C substituting for Si at the (131) twin boundary in C54 TiSi2, substituting for Si 0.5 Å from the boundary plane, one solute atom per 0.73 nm², with a the shortest axis and c the longest | DFT (r2SCAN) (remark: not checked against measurements; the solute relaxes over 1 Å off that site) | bulk-to-segregation-site energy difference for the solute, substitutional in bulk TiSi₂ as reference (negative = exothermic segregation): -1.24 eV